First-principles data

orthorhombic InGa3P3As (space group No. 38) ([001] axis strained uniaxially by +1%) was studied in HSE06, where its lattice constant a equals 3.964 Å, its lattice constant b equals 7.939 Å, its lattice constant c equals 11.38 Å, its density equals 4.560 g/cm³, its mean distance to the nearest neighbour equals 2.400 Å and its shortest distance from As to its first shell of neighbours equals 2.473 Å. Within PBEsol, tetragonal Sc2RuNi (space group No. 123) (P = 5 GPa) (remark: without LO-TO splitting) is found to have a highest zone-center phonon frequency of 337 cm-1.